Calculations on (011)-twinned MnP-type NiSi with Ni replaced by Mn at the twin boundary (solute coverage 3.01 atoms/nm²) with DFT (r2SCAN) (remark: the functionals differ on the solute's moment) yield a magnetic moment of the Mn solute of 1.42 μB.